With PBE+rVV10L, we obtain for HfTaNb2N4 (P3m1) (P3m1 configuration, 10% heteroatomic pairs) (remark: doubtful: it includes the strain energy of another functional's geometry) a total energy minus that of the P-6m2 configuration in which 40% of pairs are unlike of 1.668 meV atom⁻¹.